Simulation summary

With DFT (PBEsol), we obtain for Bi substituting for Te (6-fold site) in K2Te3 (Pnma) (1 in 24) (remark: doubtful: it relaxed to a cell whose proportions differ from the given one's by over 8%) a total spin moment per cell of 1 μ_B and a largest atomic spin magnetic moment of 0.290 μ_B. Calculations on gold replacing molybdenum in MoZrSi (Pnma, #62) (25% Au doping) with vdW-DF3-opt2 yield a D(E) averaged from about 0.4 eV below to about 0.4 eV above EF of 0.555 states/eV per atom. With DFT (r2SCAN), we obtain for the (100) surface of SnHg3S4 (I-42m) (6.0 Å film) a mean nearest-neighbor separation of 2.357 Å, a film thickness t from the outermost nuclear positions of 6.296 Å and a shortest interatomic distance of 2.331 Å. With hybrid DFT (HSE06), we obtain for a neutral vacant oxygen site (site 1 of 3) in MgSO4 (Pmn21, #31) (24-atom supercell) a mean radial displacement of the defect's first coordination shell (positive outward) of -0.144 Å and a greatest distance moved by any host atom of 0.264 Å. Calculations on the (110) surface of Mg4CuO5 (I4/mmm) (6.3 Å film) with DFT (r2SCAN) yield a mean nearest-neighbor separation of 2.063 Å, a film thickness t from the outermost nuclear positions of 4.422 Å and a shortest interatomic distance of 2.001 Å. With DFT (r2SCAN), we obtain for AlCoMoTi (F-43m, #216) (remark: doubtful) a Hill shear modulus of 56.93 GPa, a Young's modulus (Voigt–Reuss–Hill average) of 153.3 GPa, a stiffness matrix element C11 of 205.5 GPa, a stiffness matrix element C12 of 147.2 GPa, a stiffness matrix element C44 of 88.99 GPa and a VRH Poisson's ratio of 0.347. With AM05, we obtain for neutral mercury on the cadmium site (site 3 of 5) in Hg2Cd5Se7 (P1, #1) (28-atom supercell, referenced to the pure elements) (remark: doubtful: it includes the strain energy of another functional's geometry) a defect formation enthalpy ΔHf of 0.61 eV. Calculations on the FeHfGe (001) surface (I4/mmm, #139) (6.6 Å thick layer) with DFT (PBEsol) yield a total magnetic moment per atom of 0.00 μB per atom. Calculations on a neutral vacant magnesium site (10-fold site) in Co2La4Mg3 (P2/m, #10) (36-atom supercell, referenced to the pure elements) with AM05 (remark: doubtful: it includes the strain energy of another functional's geometry) yield a defect formation enthalpy ΔHf of 1.42 eV. With DFT (PBEsol), we obtain for a neutral C vacancy (site 2 of 2) in Nb2CN (P-6m2) (48-atom cell) a D(E) averaged from about 0.4 eV below to about 0.4 eV above EF of 0.442 states/eV per atom. With hybrid DFT (HSE06), we obtain for hafnium replacing scandium in IrRuZrSc (F-43m, #216) (on 1 of 8 sublattice sites) a D(E) averaged from about 0.4 eV below to about 0.4 eV above EF of 0.288 states/eV per atom. Calculations on bromine replacing sulfur (site 3 of 3) in a sheet of N2S3Cl2 (on 1 of 15 sublattice sites) with DFT (PBEsol) yield a total spin moment per cell of 1 μ_B and a largest atomic spin magnetic moment of 0.158 μ_B. With PBEsol+D3(BJ), we obtain for a neutral vacant cesium site in CsTe2O6 (Fd-3m, #227) (36-atom supercell) a D(E) averaged from about 0.4 eV below to about 0.4 eV above EF of 0.079 states/eV per atom. With DFT-LDA, we obtain for tungsten replacing plutonium in AlCoPu (P-62m, #189) (on 1 of 9 sublattice sites) (remark: doubtful) a D(E) averaged from about 0.4 eV below to about 0.4 eV above EF of 1.945 states/eV per atom, a spin polarization near the Fermi level of 62.42 %, a total spin moment per cell of 34.97 μ_B and a largest atomic spin magnetic moment of 4.473 μ_B. Calculations on the NiFe3 (0001) surface (R-3m, #166) (6.5 Å thick layer) with hybrid DFT (HSE06) yield a D(E) averaged from about 0.2 eV below to about 0.2 eV above EF of 0.216 states/eV per atom, a spin polarization near the Fermi level of -18.12 % and a largest atomic spin magnetic moment of 3.236 μ_B. Calculations on the AlIrTaLi (110) surface (F-43m, #216) (6.5 Å thick layer) with HISS yield a calculated band gap of 0.00 eV.